Simulation summary

Within LDA on r²SCAN+rVV10 geometries, a free-standing (100) film of 6 cation layers cut from polar orthorhombic (Pca21) ZrO2 (polar axis c, 1×2 cell, bare, doped with 2 Ga for Zr and 1 O vacancy per 51 Å² cell, dopants in the second cation layer) (remark: not checked against measurements; includes the doped film's leaving its phase) is found to have a solution energy per Ga, taking up β-Ga2O3 and giving off monoclinic ZrO2 of 0.285 eV per Ga and a ΔE_vac(doped) − ΔE_vac(undoped) with ΔE_vac taken as dopant-side face minus far face of -0.01 eV.